Calculated properties

Compound  System  Functional  Remark  Lower limit of log10 of the uptake rate on WC(0001) over that on SiOCH (150 °C)  Upper limit of log10 of the uptake rate on WC(0001) over that on SiOCH (150 °C)
bare WC(0001), ending in W versus methylated amorphous SiO2 (a model of SiOCH), with 2.8 Si-CH3 and 1.4 OH per nm²  initial uptake of bis(ethylcyclopentadienyl)ruthenium with no inhibitor, precursor pressure of 10 Pa  transition-state theory on r2SCAN+rVV10 (no better than guessing on published processes)  this method missed its lab check on sticking probabilities; first steps on ideal surfaces, not a film's selectivity; one patch of a glass that a learned potential made; the limits are for a further step that takes 1 s or no time; the slab may have a lower form; this approach missed its lab check on selectivity; uptake on SiOCH may be too high; uptake on WC(0001) may be too high  18.8  22.8